- gas-phase dissociative electron attachment e⁻ + PHEt → PH + C2H5⁻: ωB97M-V//ωB97X-D3(BJ) (remark: not checked against measurements) thermochemical threshold energy at 0 K 3.04 eV
- dissociative electron attachment to gas-phase AlH(NCO) producing AlH⁻ and NCO: r2SCAN-D4//ωB97X-D3(BJ) (remark: not checked against measurements) thermochemical threshold energy at 0 K 3.63 eV
- gas-phase dissociative electron attachment e⁻ + MePO3H2 → CH2P(O)(OH)2 + H⁻, parent molecule: methylphosphonic acid: CCSD(T)//ωB97X-D3(BJ) (remark: not checked against measurements) thermochemical threshold energy at 0 K 3.69 eV
- gas-phase electron-impact dissociative ionization e + Mo(O<sub>2</sub>CH)<sub>2</sub> → Mo(O<sub>2</sub>CH)⁺ + O<sub>2</sub>CH + 2e: r2SCAN-D4//ωB97X-D3(BJ) (remark: not checked against measurements) thermochemical threshold energy at 0 K 11.95 eV
- gas-phase dissociative ionization e⁻ + Nb(NtBu)H2 → Nb(NtBu)H⁺ + H + 2 e⁻: CCSD(T)//ωB97X-D3(BJ) (remark: not checked against measurements; some of this molecule's thresholds have a large triples correction) thermochemical threshold energy at 0 K 9.56 eV
- loss of H⁻ from ScH<sub>2</sub> on gas-phase electron attachment to leave neutral ScH: PBE0-D3(BJ)//ωB97X-D3(BJ) (remark: not checked against measurements; a ground state's spin is unsure) thermochemical threshold energy at 0 K 2.14 eV
- the gas-phase dissociative ionization e⁻ + Mo(CO)5(N2) → Mo(CO)5⁺ + N2 + 2 e⁻: ωB97M-V//ωB97X-D3(BJ) (remark: not checked against measurements; far from the other functionals) thermochemical threshold energy at 0 K 8.62 eV
- gas-phase dissociative ionization e⁻ + Ge(OH)(hfac) → Ge(OH)⁺ + hfac + 2 e⁻, hfac: hexafluoroacetylacetonato: r2SCAN-D4//ωB97X-D3(BJ) (remark: not checked against measurements) thermochemical threshold energy at 0 K 11.18 eV
- gas-phase dissociative electron attachment e⁻ + IrCp(CO)(N2) → Ir(CO)(N2)⁻ + Cp: ωB97M-V//ωB97X-D3(BJ) (remark: not checked against measurements; far from the other functionals) thermochemical threshold energy at 0 K 2.31 eV
- dissociative (e,2e) reaction of gas-phase CHI<sub>2</sub> leading to neutral CI<sub>2</sub> and the H⁺ ion: B2GP-PLYP-D3(BJ)//ωB97X-D3(BJ) (remark: not checked against measurements) thermochemical threshold energy at 0 K 17.43 eV
- HfFCl⁺ + F + 2e⁻ channel in electron ionization of gaseous HfF<sub>2</sub>Cl: PBE0-D3(BJ)//ωB97X-D3(BJ) (remark: not checked against measurements) thermochemical threshold energy at 0 K 14.22 eV
- gas-phase dissociative ionization e⁻ + RuCpEt → RuCp⁺ + C2H5 + 2 e⁻: r2SCAN-D4//ωB97X-D3(BJ) (remark: not checked against measurements) thermochemical threshold energy at 0 K 8.81 eV